DFT results

formula; system; method; remark; result
slab model of the tetragonal ZrO2 (112) surface (P42/nmc, free-standing, 8 cation layers); top and bottom surfaces each with 1 additional O bonded as peroxide per 37 Å² in-plane cell, indices in the 3.6 × 3.6 × 5.2 Å basis; one-shot HSE06 on r2SCAN+rVV10 orbitals and geometries; "not checked against measurements; the k-mesh can miss a band edge"; "energy from the valence band maximum to the vacuum level (average of both surfaces) 7.52 eV; electron affinity averaged over both surfaces 2.33 eV; computed energy band gap (counting any surface states) 5.19 eV"
a free-standing (111) film of 5 cation layers cut from polar orthorhombic (Pca21) HfO2; polar axis c, at -1.5% biaxial strain, with 1 × (OH⁻ added on the positive face and H⁺ added on the negative face) per 44 Å² cell; one-shot HSE06 on r2SCAN+rVV10 orbitals and geometries; "this method missed its lab check; sensitive to the arrangement of H; the k-mesh can miss a band edge"; "IE from the bulk valence band edge (P⁺ face) 7.71 eV; ionisation energy from the bulk band edge (polarisation's negative face) 7.40 eV"
a free-standing (001) film of 6 cation layers cut from monoclinic (P21/c) Hf0.5Zr0.5O2; Hf and Zr in alternate planes, with 3 H2O taken up on each face per 27 Å² cell; HSE06 on r2SCAN+rVV10 geometries; "not checked against measurements; some molecules are loosely bound and turn easily; sensitive to the arrangement of H; the k-mesh can miss a band edge"; "ionization energy (IE) on the side with the higher vacuum energy 6.67 eV; IP (surface with the lower vacuum level) 6.43 eV; electron affinity (E_vac − EC), higher-E_vac face 1.19 eV; E_vac − E_CBM on the side where the vacuum level is lower 0.95 eV; computed energy band gap (counting any surface states) 5.48 eV"